Q: What does DD-r2SCANH with spin-orbit coupling give for Ba<sub>2</sub>HfO<sub>4</sub> (I4/mmm, No. 139)?
A: The computed E<sub>g</sub> is 5.8 eV.

Q: What does HSE06 give for BaGeS<sub>3</sub> (P2<sub>1</sub>/c, No. 14)?
A: The computed E<sub>g</sub> is 3.5 eV.

Task: estimate the DD-RSH-CAM with spin-orbit coupling result for ZnC4H2O4·2H2O (P21/c).
Answer: computed E<sub>g</sub> 5.9 eV

Task: estimate the HSE06 result for MgCdZn2S4 (I-42m).
Answer: computed E<sub>g</sub> 3.2 eV